Computed values

1. PtRhW (100) surface (space group I4mm, tetragonal), 6.9 Å thick: MS-PBEl electron work function 4.6 eV